First-principles data

We ran r2SCAN on neutral krypton in an interstitial position in Sr₂Ga₂Ge (space group C2/m, #12) (30-atom simulation cell, with respect to the elemental phases) and found that its ΔEf is 3.46 eV.

When a neutral vanadium-on-tellurium antisite defect (site 1 of 4) in WMo₂VTe₈ (space group P6̄m2, #187) (36-atom simulation cell, with respect to the elemental phases) is calculated with MACE-MPA-0 (machine-learned potential) (remark: doubtful: it includes the strain energy of another functional's geometry), the ΔEf is 2.41 eV.

When neutral hydrogen in an interstitial position in YbCu₄Cd (space group F4̄3m, #216) (24-atom simulation cell, with respect to the elemental phases) is calculated with r2SCAN, the ΔEf is 0.26 eV.

We ran r2SCAN+SOC on a neutral tungsten vacancy (site 2 of 2) in W₂Mo₃AlN₆ (space group P3m1, #156) (48-atom simulation cell, with respect to the elemental phases) and found that its ΔEf is 1.31 eV.

When neutral xenon in an interstitial position in MgIn₂SnO₆ (space group R3, #146) (40-atom simulation cell, with respect to the elemental phases) is calculated with GAM, the ΔEf is 10.07 eV.

We ran LDA on neutral interstitial indium in Y₆In₂CO (space group Fm3̄m, #225) (30-atom simulation cell, with respect to the elemental phases) (remark: doubtful: it includes the strain energy of another functional's geometry) and found that its ΔEf is 2.43 eV.

We ran r2SCAN+SOC on a neutral barium vacancy (13-fold site) in Ba₇Al₄Ge₉ (space group Fmm2, #42) (40-atom simulation cell, with respect to the elemental phases) and found that its ΔEf is 2.52 eV.

We ran PBEsol on a neutral I vacancy (3-fold site) in RbBeI3 (space group C2/m) (30-atom cell, from the pure elements) and found that its ΔEf is 3.02 eV.

We ran PBEsol on a neutral iron vacancy in RbFeSe₂ (space group C2/c, #15) (32-atom simulation cell, with respect to the elemental phases) and found that its ΔEf is 2.26 eV.

When a neutral titanium vacancy in Ti₂PdSi₂ (space group P4/mbm, #127) (30-atom simulation cell, with respect to the elemental phases) is calculated with OFR2 (remark: doubtful: it includes the strain energy of another functional's geometry), the ΔEf is 2.55 eV.

When a neutral gold vacancy in BaPtAuAs₂ (space group P4/nmm, #129) (30-atom simulation cell, with respect to the elemental phases) is calculated with HSE06 (remark: doubtful: it includes the strain energy of another functional's geometry), the ΔEf is 0.45 eV.

When a neutral Au vacancy (next to 3 Ge) in Ba4Au5Ge3 (space group Cm) (36-atom cell, from the pure elements) is calculated with WC (remark: doubtful: it includes the strain energy of another functional's geometry), the ΔEf is 1.70 eV.

We ran r2SCAN+rVV10 on a neutral manganese vacancy (next to 2 Al, 6 Mn and 6 V) in V₅Mn₆Al (space group Immm, #71) (24-atom simulation cell, with respect to the elemental phases) (remark: doubtful) and found that its ΔEf is 2.56 eV.

When neutral interstitial silicon in Mg₁₅Si (space group P6̄m2, #187) (Si-rich limit, 48-atom supercell) is calculated with HSE06 (remark: doubtful: it includes the strain energy of another functional's geometry), the ΔEf is 0.70 eV.

When a neutral gold-on-palladium antisite defect in MgPd₂Au₅ (space group Pbam, #55) (32-atom simulation cell, with respect to the elemental phases) is calculated with HSE06 (remark: doubtful: it includes the strain energy of another functional's geometry), the ΔEf is 0.56 eV.

When a neutral In interstitial in Ca2CoIn8 (space group P4/mmm) (33-atom cell, from the pure elements) is calculated with PET-OMAD-S (machine-learned potential), the ΔEf is 1.51 eV.

When a neutral molybdenum-on-tin antisite defect in V₃Mo₃Sn₂ (space group R32, #155) (32-atom simulation cell, with respect to the elemental phases) is calculated with PBEsol, the ΔEf is 0.74 eV.

When a neutral germanium-on-tellurium antisite defect (site 10 of 10) in Ge₄Bi₃InTe₁₀ (space group Pm, #6) (36-atom simulation cell, with respect to the elemental phases) is calculated with r2SCAN (remark: doubtful: it includes the strain energy of another functional's geometry), the ΔEf is 1.35 eV.

When a neutral arsenic vacancy (site 2 of 5) in Ga₆As₅Sb (space group P3m1, #156) (36-atom simulation cell, with respect to the elemental phases) is calculated with PBEsol, the ΔEf is 2.92 eV.

We ran r2SCAN on a neutral scandium vacancy in Mg₉LaSc₂ (space group C2/m, #12) (36-atom simulation cell, with respect to the elemental phases) and found that its ΔEf is 1.83 eV.

When a neutral rubidium vacancy in Rb₂PdCl₃I (space group Amm2, #38) (28-atom simulation cell, with respect to the elemental phases) is calculated with LDA (remark: doubtful: it includes the strain energy of another functional's geometry), the ΔEf is 4.62 eV.

When a neutral Sb-on-As antisite (next to 1 Al and 3 Ga) in Ga2Al2As3Sb (space group P3m1) (32-atom cell, from the pure elements) is calculated with MACE-MPA-0+D3(BJ) (machine-learned potential), the ΔEf is 0.56 eV.

We ran PET-MAD-S 1.6 (machine-learned potential) on a neutral palladium vacancy (next to 1 Al, 7 Au and 5 Pd) in Pd₆Au₅Al (space group Immm, #71) (24-atom simulation cell, with respect to the elemental phases) (remark: doubtful: it relaxed to a cell whose proportions differ from the given one's by over 8%) and found that its ΔEf is 1.09 eV.

When a neutral gallium vacancy in zinc-blende GaN (Ga-rich limit, 32-atom supercell) is calculated with PET-OMat-S+D3(BJ) (machine-learned potential), the ΔEf is 7.71 eV.